{"compound": "hexagonal Y2Zn2Te (yttrium zinc telluride)", "space_group": "P-6m2, no. 187", "method": "DFT-r2SCAN", "magnetic moment per atom [μB per atom]": 0.00}